Computed values

We ran optB88-vdW on AsInSeZn (R3m) and found that its computed band-gap energy is 0.00 eV.
When cadmium telluride (R3m) is calculated with vdW-DF-cx, the computed band-gap energy is 0.64 eV. As measured, CdTe (zincblende, F-43m) has a band gap of 1.49 eV (298 K, direct).
We ran DD-r²SCANH on AlGaTe3 (Cmc21) and found that its computed band-gap energy is 1.56 eV.
We ran WC on Al3NP2 (P3m1) (-3% biaxial strain in the (0001) plane, other dimensions held) and found that its computed band-gap energy is 0.00 eV.